Computed values

Task: estimate the HSE06 on r2SCAN geometries result for a Zn atom (bonded to 4 O at 1.99 to 2.03 Å) in low-density a-InGaZnO4 model with ρ = 5.24 g·cm⁻³ (melt-quench model no. 7, without defects) (remark: such values missed their lab check; a learned potential made the glass).
Answer: ⁶⁷Zn C_Q -20.2 MHz

Task: estimate the HSE06 on r2SCAN geometries result for a Zn atom (bonded to 4 O; 3.79 Å from the defect) at interstitial H (charge -1; as a hydroxyl; nearest metals In at 2.6 Å, In at 2.7 Å, In at 2.7 Å, Zn at 2.8 Å and Ga at 2.9 Å) in amorphous In-Ga-Zn-O (In:Ga:Zn = 5:1:6) (remark: such values missed their lab check; a learned potential made the glass; metals trap two of the electrons, and in HSE06 such forms are almost never as stable as charge +1; includes a lasting rearrangement of the glass; the sign means little, as η is near 1).
Answer: ⁶⁷Zn C_Q -15.2 MHz

Task: estimate the r2SCAN meta-GGA result for a Zn atom (with a share of the trapped electrons; neighbours O at 1.97, 1.98 and 2.00 Å; nearest metal In at 2.80 Å; 4.17 Å from the defect) at interstitial H (charge -1; as a hydroxyl; nearest metals Zn at 2.4 Å, Zn at 2.4 Å, Zn at 2.6 Å, Zn at 2.8 Å and Zn at 2.9 Å) in a-In-Zn-O (cation ratio In:Zn = 1:5) (remark: such values missed their lab check; a learned potential made the glass; it may ionize in a larger cell; metals trap two of the electrons, and in HSE06 such forms are almost never as stable as charge +1; includes a lasting rearrangement of the glass).
Answer: ⁶⁷Zn C_Q 16.3 MHz and quadrupole asymmetry parameter η 0.63

Q: What does r2SCAN with semicore states give for a Zn atom (bonded to 4 O at 1.90 to 2.09 Å) in a-In-Zn-O (cation ratio In:Zn = 1:1) (melt-quench model no. 4, without defects) (remark: such values missed their lab check; a learned potential made the glass)?
A: The ⁶⁷Zn C_Q is -25.2 MHz.

Task: estimate the LAK on r2SCAN geometries result for a Zn atom (bonded to 4 O at 1.90 to 2.08 Å) in a-In-Zn-O (cation ratio In:Zn = 1:3) (melt-quench model no. 2, without defects) (remark: such values missed their lab check; a learned potential made the glass).
Answer: ⁶⁷Zn C_Q -28.2 MHz

Task: estimate the HSE06 on r2SCAN geometries result for a Zn atom (bonded to 4 O at 1.94 to 2.00 Å) in amorphous In-Ga-Zn-O (In:Ga:Zn = 4:2:3) (melt-quench model no. 5, without defects) (remark: such values missed their lab check; a learned potential made the glass).
Answer: ⁶⁷Zn C_Q -16.0 MHz

Task: estimate the LAK on r2SCAN geometries result for a Zn atom (bonded to 4 O; 3.66 Å from the defect) at an O vacancy (charge +2; the missing O was bonded to 2 In, 1 Ga and 1 Zn; nearest metals Ga at 2.1 Å, Zn at 2.4 Å, In at 2.4 Å, In at 2.6 Å and Ga at 3.2 Å) in amorphous In-Ga-Zn oxide (In:Ga:Zn = 2:1:2) (remark: such values missed their lab check; a learned potential made the glass).
Answer: ⁶⁷Zn C_Q -26.8 MHz

Q: What does HSE06 on r2SCAN geometries give for a Zn atom (bonded to 4 O; 3.24 Å from the defect) at interstitial H (charge -1; as H on metal; nearest metals Ga at 1.7 Å, Zn at 2.0 Å, Zn at 2.4 Å, Zn at 2.8 Å and Zn at 3.2 Å) in amorphous In-Ga-Zn oxide (In:Ga:Zn = 2:1:3) (remark: such values missed their lab check; a learned potential made the glass; usually not the lowest form at this charge)?
A: The ⁶⁷Zn C_Q is 22.8 MHz.

Task: estimate the r2SCAN meta-GGA result for a Zn atom (bonded to 4 O and 1 H; to 5 O without the defect; 2.06 Å from the defect) at an O vacancy holding one H (charge +1; as H on metal; the missing O was bonded to 2 In and 2 Zn; nearest metals Zn at 2.0 Å, Zn at 2.1 Å, In at 2.1 Å, In at 2.4 Å and Zn at 3.4 Å) in a-In-Zn-O (cation ratio In:Zn = 1:2) (remark: such values missed their lab check; a learned potential made the glass).
Answer: ⁶⁷Zn C_Q 24.4 MHz and quadrupole asymmetry parameter η 0.28

Task: estimate the r2SCAN meta-GGA result for a Zn atom (bonded to 4 O at 1.92 to 2.05 Å) in amorphous In-Ga-Zn-O (In:Ga:Zn = 1:1:2) (melt-quench model no. 6, without defects) (remark: such values missed their lab check; a learned potential made the glass).
Answer: ⁶⁷Zn C_Q -21.4 MHz and quadrupole asymmetry parameter η 0.75

Q: What does HSE06 on r2SCAN geometries give for a Zn atom (bonded to 4 O; 2.74 Å from the defect) at interstitial H (charge -1; as a hydroxyl; nearest metals Zn at 2.2 Å, Zn at 2.7 Å, In at 2.7 Å, Zn at 2.7 Å and Zn at 2.8 Å) in amorphous In-Ga-Zn-O (In:Ga:Zn = 1:1:4) (remark: such values missed their lab check; a learned potential made the glass; it may ionize in a larger cell; metals trap two of the electrons, and in HSE06 such forms are almost never as stable as charge +1)?
A: The ⁶⁷Zn C_Q is 14.8 MHz.

Task: estimate the LAK on r2SCAN geometries result for a Zn atom (bonded to 5 O; 3.06 Å from the defect) at interstitial H (charge -1; as H on metal; nearest metals In at 1.9 Å, In at 2.1 Å, Ga at 2.2 Å, Zn at 3.0 Å and Zn at 3.1 Å) in amorphous In-Ga-Zn oxide (In:Ga:Zn = 5:1:3) (remark: such values missed their lab check; a learned potential made the glass; usually not the lowest form at this charge).
Answer: ⁶⁷Zn C_Q 12.8 MHz